Computed values

HISS run on V2AgO6(110) slab [P-1], 9.9 Å thick layer finished: valence band maximum below the vacuum level = 8.5 eV
DFT (r2SCAN) run on SrHN [Pnma], (010) surface, 7.8 Å film finished: valence band maximum below the vacuum level = 3.1 eV
mBEEF run on Sn2PtS6 [C2/m], two-dimensional (2D) nanosheet, 2L finished: valence band maximum below the vacuum level = 6.9 eV
DFT (r2SCAN) run on CsLiCd3O4(010) slab [Cm], 5.6 Å thick layer finished: valence band maximum below the vacuum level = 4.6 eV
hybrid DFT (HSE06) run on InGa4As4Sb(100) slab [Imm2], 8.3 Å thick layer finished: valence band maximum below the vacuum level = 5.1 eV
DFT-PBEsol run on Cs5AgBr4(110) slab [I4/mmm], 10.8 Å thick layer finished: valence band maximum below the vacuum level = 3.6 eV
r²SCAN+rVV10 run on Bi3SbGa2Te9 [Cm], two-dimensional (2D) nanosheet, 1-layer slab (remark: doubtful) finished: valence band maximum below the vacuum level = 5.1 eV
HISS+SOC run on K5AuCl4(010) slab [C2/m], 8.9 Å thick layer finished: valence band maximum below the vacuum level = 5.2 eV
HISS run on TeSe2, Cl substituting for Se in a sheet, on 1 of 24 sublattice sites (remark: doubtful) finished: valence band maximum below the vacuum level = 6.0 eV
HSEsol run on TeO3, two-dimensional (2D) nanosheet finished: valence band maximum below the vacuum level = 10.5 eV
r²SCAN+D3(BJ)-ATM run on Sb2OSSe [C2/m], sheet, 1 layer finished: valence band maximum below the vacuum level = 5.4 eV
rev-vdW-DF2 run on Na2Li2SrP2(11-20) slab [R-3m], 6.6 Å thick layer finished: valence band maximum below the vacuum level = 3.7 eV
r²SCAN+rVV10 run on In2AlAsSb2(100) slab [I-4m2], 8.8 Å thick layer finished: valence band maximum below the vacuum level = 4.9 eV
HISS+SOC run on BaAgSbSe3(010) slab [P2_1/m], 12.7 Å thick layer finished: valence band maximum below the vacuum level = 5.2 eV
r²SCAN+rVV10 run on KGaSe2(001) slab [C2/c], 16.1 Å thick layer finished: valence band maximum below the vacuum level = 5.6 eV
DFT-PBEsol run on MgPb2SSe2(100) slab [Imm2], 10.2 Å thick layer finished: valence band maximum below the vacuum level = 4.1 eV